compound, symmetry, case, theory, remark, result
Al2NP, P3m1, "+1% biaxial strain in the (0001) plane, other dimensions held", PBEsol, -, calculated E_gap 0.0 eV
cubic VCoSi, No. 216, under biaxial strain of +2.4% in the (001) plane, PBEsol, without LO-TO splitting, ω_max(Γ) 376 cm-1
tetragonal Nb2Pt, No. 140, -, PBEsol+DMFT, -, largest paramagnetic-state d-shell local moment at long times 0.130 Bohr magnetons; largest unscreened (instantaneous) d-shell local moment 1.750 Bohr magnetons; mass enhancement m*/m 1.112
tetragonal ordered GeSe0.5Te0.5, No. 122, -, PBEsol, without LO-TO splitting, ω_max(Γ) 182 cm-1
SrAu2Al, R-3m, on the lattice of SrPt2Al, PBEsol, -, calculated E_gap 0.0 eV
monoclinic In2Al2N3Sb, No. 8, -, LDA, doubtful: it includes the strain energy of another functional's geometry, heat of formation -0.3 eV per atom
tetragonal V4N3, No. 139, -, r2SCAN+D3(BJ)-ATM+SOC, -, mean atomic volume 9 Å³ per atom
SrHN, I4mm, -, r²SCAN, -, mean atomic volume 14 Å³ per atom
Tl2NiBr5, I4mm, -, PBE0, -, largest atomic spin magnetic moment 1.048 Bohr magnetons
orthorhombic Nb4C3N, No. 65, at the lattice parameters of Hf4C3N, HSE06, -, density of states within about 0.2 eV of the Fermi energy 0.242 states/eV per atom
rhombohedral SrZn2Ga, No. 166, -, HISS, -, bulk modulus B0 43 GPa
La5TiIn2N2, I4/mmm, -, SevenNet-0 (machine-learned potential), -, mean atomic volume 25 Å³ per atom
tetragonal ZnAl2SnP4, No. 121, -, HSE06, -, calculated smallest valence-to-conduction band gap at the same k-point 2.320 eV; hole effective mass mh* harmonically averaged over directions 0.280 mₑ
rhombohedral SnHgS2, No. 160, -, LDA, -, average electron effective mass 0.25 mₑ
monoclinic ordered CdS0.25Se0.75, No. 6, under biaxial strain of -1.6% in the (001) plane, Stillinger-Weber (force field), without LO-TO splitting, ω_max(Γ) 359 cm-1
tetragonal ZrGeSb, No. 129, -, HSE06, without LO-TO splitting, ω_max(Γ) 219 cm-1